First-principles data

- zinc-blende GeSi [F-43m], Nb on Si's site: DFT-r2SCAN displacement of the Nb atom from the lattice site (charge 0) 0.38 Å